Computed values

Compound; System; Theory; Remark; d(W–C) for the 3rd–4th closest C atoms among the neighbours of W and of its original site [Å]; Radial force constant for the 3rd to 4th shortest W–C contacts (counting C atoms neighbouring W or its unrelaxed site) [eV/Å²]; Length of the 4th to 5th shortest W···Si contacts among Si atoms neighboring W or its site before relaxation [Å]; W–Si bond-stretching force constant (4th to 5th closest Si atoms among the neighbours of W and of its original site) [eV/Å²]; Distance r(W–Si) to the 6th nearest Si (counting atoms neighbouring W or its site before relaxation) [Å]; Radial force constant for the 6th shortest W–Si contact (counting Si atoms neighbouring W or its unrelaxed site) [eV/Å²]
4H-SiC; C-site W, 4H polytype, C(h) site, +3 charge state, 1 unpaired electron, off-site W akin to an interstitial adjacent to a vacancy; PBEsol; from a small supercell, whose images affect the defect strongly; 2.38; 3.5; 2.44; 9.8; 3.47; -2.0